DFT results

bare (111)-oriented platinum surface, surface Pt atom (bonded to H and 9 Pt; 0.1 Å above the adsorbate-free surface's top heavy atom; one of 3 alike) beside the adsorbed product of the step H2O → OH* + H* (H2O dissociates at a bond to H), θ = 0.94 nm⁻² by r2SCAN on r2SCAN+rVV10 geometries (remark: the program warned about the relaxation's electronic state; the product may have lower forms) => Pt Bader charge (ground state) -0.02 e, q_Bader(Pt) with the core hole (hole charge included) 0.04 e, range of initial-state Pt 4f7/2 core-level shifts among like atoms (max − min) 0.05 eV